Calculated properties

[r²SCAN] Y2BiSbO6 (R3, #146): electron effective mass m* = 0.66 m_0
[GGA-PBEsol] Mg4Au3Cu (R-3m, #166): heat of formation = -0.47 eV atom⁻¹
[HSE03] potassium tetrachloroaurate(III) (P2_1/c, #14), (001) face, thickness t = 18.1 Å: computed bandgap = 2.49 eV
[DFT-LDA] Co2AgCu3 (P3m1): DOS near E_F (about ±0.4 eV) = 0.552 states/eV per atom, spin polarisation near the Fermi level = -42.57 %, highest spin magnetic moment among all atomic sites = 1.703 μ_B